Calculated properties

GFN1-xTB (tight binding) run on Al2PAs (F-43m) finished: volume = 21.4 Å³/atom